Calculated properties

Compound  System  Functional  Remark  Result
amorphous Al2O3 with 7.2 OH per nm²  surface O atom (bonded to H and 2 Al; donating an H bond to O; 2.6 Å below the adsorbate-free surface's top heavy atom) beside intact adsorbed SiMeCl3, coverage 0.90 per nm²  r2SCAN+rVV10  one small patch, and a learned potential made the glass; the surface is metastable, as it has a lower form; at best metastable, as a reacted form is lower; a bond of the surface opens  bond length O-H 1.00 Å; shortest bond length O-Al 1.77 Å; longest bond length O-Al 1.78 Å; hydrogen-bond length from H to its acceptor (donated to O) 1.70 Å
(0001) surface of α-quartz (SiO2) with 9.7 geminal silanol groups per nm²  surface O atom (bonded to H and Si, and to Hf of the adsorbate; donating an H bond to O; 0.2 Å above the adsorbate-free surface's top heavy atom) beside intact adsorbed HfI4, surface coverage 0.70 nm⁻²  r2SCAN+rVV10  -  bond length O-H 0.99 Å; bond length O-Si 1.68 Å; bond length O-Hf (to the adsorbate) 2.35 Å; hydrogen-bond length from H to its acceptor (donated to O) 1.89 Å